Calculated properties

| Compound | Symmetry | Theory | Remark | Enthalpy of formation [eV/atom] |
|---|---|---|---|---|
| triclinic ordered RbInSi0.5Ge1.5O6 | P1 | r2SCAN+D3(BJ) | doubtful: it includes the strain energy of another functional's geometry | -2.1 |
| rhombohedral MgCaAsCl | R-3m | HSE06+D3(BJ) | - | -1.7 |
| hexagonal ScY2Si6 | P6/mmm | PBEsol | - | -0.6 |
| rhombohedral PtV2C | R3m | MS2 | doubtful: it includes the strain energy of another functional's geometry | -0.6 |